{"compound": "ZnGaSnBi3(013) surface", "space_group": "Imm2, orthorhombic", "method": "r²SCAN+rVV10", "surface energy [J/m²]": 0.53}
{"compound": "Hf14ZrTcO32", "space_group": "P1, triclinic", "method": "r²SCAN", "bulk modulus [GPa]": 216}
{"compound": "HfZr5N5", "space_group": "C2/m, monoclinic", "system": "interstitial iron (Fe_i)", "method": "GGA-PBEsol", "binding energy of one added Fe atom [eV]": -2.78, "volume that one added Fe atom takes up [Å³]": 9.9, "change of the cell's net moment with one Fe atom added [μB]": 0.00}
{"compound": "LaCoGe2", "space_group": "Cmcm, orthorhombic", "method": "r²SCAN", "density [g/cm³]": 7.34, "energy above competing phases [meV/atom]": -22, "cohesive energy [eV/atom]": 4.76, "states at Fermi level [per eV per atom]": 0.34}
{"compound": "Pa4Al3", "space_group": "P6/mmm, hexagonal", "method": "r²SCAN", "density [g/cm³]": 10.88, "energy above competing phases [meV/atom]": 38, "cohesive energy [eV/atom]": 5.39, "states at Fermi level [per eV per atom]": 1.29}
{"compound": "CeAgZnAs2", "space_group": "P3m1", "method": "r²SCAN+rVV10", "net magnetic moment [μB per atom]": 0.00}
{"compound": "BaZn3", "space_group": "Pmmn, orthorhombic", "method": "r²SCAN+rVV10", "shear modulus [GPa]": 19, "Young's modulus [GPa]": 49}
{"compound": "CrIn31Sn16Se16", "space_group": "P2", "method": "r²SCAN+rVV10", "density [g/cm³]": 5.46, "energy above competing phases [meV/atom]": 73, "cohesive energy [eV/atom]": 3.15, "states at Fermi level [per eV per atom]": 0.01}